Computed values

LAK on r2SCAN geometries gives a Zn atom (bonded to 4 O; 3.79 Å from the defect) at an O vacancy holding two H (charge 0; as two H on metals; the missing O was bonded to 2 Ga and 1 Zn; nearest metals Zn at 1.7 Å, Ga at 2.3 Å, Ga at 2.3 Å, Zn at 3.4 Å and Ga at 3.4 Å) in amorphous Ga-Zn-O with Ga:Zn = 1:2 (remark: such values missed their lab check; a learned potential made the glass) a ⁶⁷Zn C_Q of 32.8 MHz. r²SCAN predicts that an In atom (bonded to 6 O; 3.95 Å from the defect) at an O vacancy with one H 2.1 Å away (charge -1; as H on metal; the missing O was bonded to 2 In and 1 Ga; the metals nearest to the vacant site are Ga at 1.5 Å, In at 1.7 Å, In at 2.3 Å, Ga at 3.8 Å and In at 3.9 Å) in amorphous InGaZnO_x (In/Ga/Zn molar ratio 2/1/1) (remark: such values missed their lab check, which had only other elements; a learned potential made the glass; metals trap two of the electrons, and in HSE06 such forms are almost never as stable as charge +1) has a quadrupole coupling constant C_Q of ¹¹⁵In of 108 MHz and a quadrupolar asymmetry parameter η_Q of 0.31. HSE predicts that an N vacancy with added S near the interface of Al2O3 on GaN(0001) (1.5 Å into the GaN from interface 1, the Ga face, (0001), of GaN against Al2O3) (remark: one site in one model; the defect moves or rebonds away from this site; includes a wider rearrangement of the stack; not checked against measurements) has a passivation reaction energy (negative if exothermic) exchanging atoms with orthorhombic S8 (Fermi level at mid-gap of GaN) of -1.31 eV and a passivation reaction energy (negative if exothermic) from H2S, releasing H2 (Fermi level at mid-gap of GaN) of -0.89 eV. r2SCAN+rVV10 on rev-vdW-DF2 geometries gives an ordered monolayer of the carboxylic acid C12H24O3 (R-COOH → RCOO* + ½ H2, R = 11-hydroxyundecyl) on bare Ni(111) (5.5 molecules per nm², 2 per cell) (remark: this kind of calculation missed its lab check; such changes were mostly too negative) a WF shift vs. uncoated substrate of -1.56 eV. TASK gives interstitial H near the interface of SiO2 on GaN(1-100) (1.3 Å into the GaN from interface 2, bonded to 1 N at charge +1, bonded to 3 Ga at charge -1) (remark: one site in one model; its depth differs with its charge; the same calculation in HSE06 missed its lab check) an E_t − E_v (+1/-1), GaN of 2.54 eV. HSE06 on r2SCAN geometries predicts that a Ga atom (bonded to 4 O at 1.80 to 1.88 Å) (the higher in coupling of 2 such) in amorphous In-Ga-O with In:Ga = 1:5 (pristine, quenched model 3) (remark: such values missed their lab check; a learned potential made the glass) has a C_Q(⁷¹Ga) of 18.1 MHz. r2SCAN + T-matrix predicts that an interstitial Cr atom in zinc-blende GeSi (F-43m) (ordered structure, charge state +1, 5 unpaired electrons) (remark: not checked against measurements; leaves out scattering by the defect's spin or reorientation; the real, disordered material conducts heat much less well) has a minimum resonant phonon-scattering frequency, sharp or broad, from the phase shifts δ(ω) of 4.7 THz. r2SCAN with HSE06 band edges gives an interstitial Ag atom in zircon-type ZrSiO4 (remark: a lower state may be missing; the carriers may be the host's own; a further charge may be stable) a most positive stable charge of 3 e and a lowest stable charge state of -1 e. rev-vdW-DF2 gives CH3CH2O adsorbed on Ru(0001) with a precoverage of 2.9 PF3 nm⁻² (cell cross-section 1.02 nm^2) a net QTAIM charge on the adsorbate of -0.41 e, a Δφ on adsorption of -0.51 eV and a highest unscaled harmonic adsorbate frequency ω_max of 3021 cm-1. r²SCAN predicts that an O atom (bonded to 3 Ga at 1.87 to 1.97 Å) in Ga2O3 in the amorphous phase (pristine, quenched model 5) (remark: such values missed their lab check; a learned potential made the glass) has a nuclear quadrupole coupling constant C_Q of ¹⁷O of 5.16 MHz and a quadrupolar asymmetry parameter η_Q of 0.57. PBEsol on HSE06 geometries gives a complex of a Ti dopant on a Si site and a Mg dopant on a Si site in 4H-silicon carbide (P63mc) (4H polytype, charge 0, spin 1, on the quasi-cubic site of Si and the quasi-cubic site of Si, about C1 symmetry, nucleus: Ti with 4 C at 1.91 to 2.03 Å, part of the defect, 4.98 Å from the atom with the most spin) (remark: the ground state is unsure) a spin density integrated over the atom's Voronoi cell of 0.044 electrons. r2SCAN on HSE06 geometries predicts that a complex of an Al vacancy defect and an Y dopant on an Al site in wurtzite aluminum nitride (P63mc) (charge 0, spin 3/2, about Cs symmetry, nucleus: Al with 4 N at 1.82 to 1.89 Å, 3.19 Å from the atom with the most spin, mean of 2 alike) (remark: the isotropic part lacks core polarization) has a ²⁷Al isotropic hyperfine coupling constant of -8.89 MHz and a ²⁷Al dipolar hyperfine coupling b (A_∥ = a_iso + 2b) of 0.29 MHz. HSE gives a Bi dopant on an Al site in AlSb (aluminum antimonide) (F-43m) (Δμ_i = 0 for all elements, relative to the elemental phases) (remark: not checked against measurements) a formation energy (E_F = E_g/2) of 1.91 eV, a ground-state defect charge for E_F − E_V = E_g/2 of 0.00 e, a formation energy E_f of the defect with charge +2 for a Fermi level at the top of the valence band of 1.04 eV, a formation energy E_f of the defect with charge +1 for a Fermi level at the top of the valence band of 1.23 eV and a formation energy E_f of the defect with charge 0 for a Fermi level at the top of the valence band of 1.91 eV. HISS gives a V_N–H complex near the Si3N4/polar Al0.25Ga0.75N interface (1.4 Å from interface 1 on the Al0.25Ga0.75N side, metal-face Al0.25Ga0.75N(0001) in contact with Si3N4) (remark: one site in one model; one charge is only metastable; the same calculation in HSE06 missed its lab check) an E_t − E_v (0/-1), Al0.25Ga0.75N of 4.71 eV and an E_t − E_v (-1/-2), Al0.25Ga0.75N of 5.08 eV. rev-vdW-DF2 gives the band of the Ir-O stretch of O bonded to Ir and Mo (2 modes per cell) at the reacting site after the step MoO2Cl2 → MoO2Cl* + Cl* on clean Ir(111) (supercell cross-section 1.0 nm²) (remark: not checked against measurements; the product may have lower forms) an IR intensity per cell with the field normal to the surface of 2.3 km/mol. harmonic transition-state theory on RPBE//rev-vdW-DF2 predicts that SiI3CH3(ads) → CH3(ads) + SiI3(ads) on HfSi(210) (Si termination, cell axes b < c < a) (remark: an adsorbate has partly split; it probably has a faster way to split; only an estimate, as no saddle converged) has a lg(k_fwd/s⁻¹) at 200 °C of 3.1, a lg(k_fwd/s⁻¹) at 300 °C of 4.9, a lg(k_fwd/s⁻¹) at 400 °C of 6.2 and a 300 °C reverse rate constant per site at unit coverages, log10(k/s⁻¹) of 7.2. r2SCAN on r2SCAN+rVV10 geometries gives one Kr atom in La2Si2O7 glass (diffusion bottleneck in a single cell, its center 1.67 Å from the closest atom of the guest-free glass, closest contact d(Kr–O) = 2.85 Å) (remark: not checked against measurements; a learned potential made the glass; bonds of the glass change; a lower path may be missing; the top is approximate, as no saddle converged) a gas permeation barrier, taken as the maximum insertion energy along the easiest path through the glass with respect to the free gas of 3.55 eV and an E_TS − E_min for diffusion (TS: highest point of the easiest path through the glass, min: lowest-energy site) of 2.09 eV. r2SCAN+rVV10 gives the reaction Zr* + 4 F* + SiH4(g) → Zr vacancy + ZrHF3(g) + SiH3F(g) at a top Zr atom (originally bonded to 6 F; already out on the surface, 6.4 Å from its lattice site) on fluorinated m-ZrO2(-111) with 18.0 F/nm² (1.33 nm² supercell with the surface rebuilt) (remark: this method missed its lab check on which materials etch; the surface has many rebuilt forms, and lower ones may exist; the surface is metastable, as it has a lower form) a ΔE_rxn per atom removed (overall reaction) of 3.62 eV. PBE0-D3(BJ)//ωB97X-D3(BJ) predicts that the homogeneous gas-phase protolytic reaction between Ta(OH)2Br3 and H2O producing Ta(OH)3Br2 and HBr (remark: the same calculation in ωB97M-V missed its lab check on activation energies; a lower saddle may exist) has a TS enthalpy at 298 K relative to separated reactants (singlet pathway, step 1 of 2) of -10.3 kJ/mol. ωB97M-V/SMD//B3LYP-D4 gives the intermediate in the aqueous oxidation of the Si-Si bond of Si(OH)3-Si(SiH3)3 (a cluster model of silicon) by HO2⁻ (3 further explicit waters, etchant at 1 mol/L, multistep oxidation; at this point: adduct) a WBI(Si–Si_leaving) of 0.75, a charge of the central Si in Knizia's intrinsic atomic orbital scheme of 1.58 e and an IAO atomic charge on the departing Si atom of -0.27 e. PBEsol on rescaled r2SCAN geometries gives a freestanding 1.22-nm-thick (100)-oriented thin film of PtAl (P213) (10 atomic layers thick, Al/Pt termination on both sides, each cut 0.92 Å above the adjacent Al/Pt layer, ordered N adsorption on the top side at a coverage of 4.2 atoms/nm²) (remark: not checked against measurements) an adsorption energy per N atom relative to ½ N2 (negative = bound, no ZPE) of 0.68 eV. DD-RSH-CAM predicts that C on Hf's site in HfSiO4 (I41/amd) has a d_min(C–O), q = 0 of 1.26 Å, an off-center displacement of C (charge state 0) of 1.47 Å, a d_min(C–O), q = -1 of 1.35 Å, an off-center displacement of C (charge state -1) of 1.18 Å, a d_min(C–O), q = -2 of 1.37 Å and an off-center displacement of C (charge state -2) of 0.94 Å. ωB97M-V//ωB97X-D3(BJ) predicts that gaseous Ti(tBu)(OMe)2 (name: (tert-butyl)dimethoxotitanium) (remark: not checked against measurements; a ground state's spin is unsure) has an adiabatic electron affinity (rearranged anion) of 0.31 eV. RPBE//rev-vdW-DF2 predicts that the reaction CCCHCCF2* → CCCHCCF* + F* on Al/Cu-terminated θ-CuAl2(101) (remark: the saddle has no imaginary mode on a rigid slab) has an E_a from the adsorbed reactant of 0.55 eV.